DFT results

## CsYbS2 (P6_3/mmc, #194), point defect Br_S, 1 in 16
r2SCAN+D3(BJ)-ATM results
substitution energy E_sub: -1.45 eV

## HfFe2B2 (I4/mmm, #139), point defect v_B^{×}, 40-atom cell, from the pure elements
DFT (r2SCAN) results
formation energy: 2.76 eV

## Ag3PS3 (R3c, #161)
DFT (r2SCAN) results
heat of formation: -0.17 eV atom⁻¹

## (110) Cd2OSe surface (I-42d, #122), 3.9 Å film
hybrid DFT (HSE06) results
surface energy: 0.31 J m-2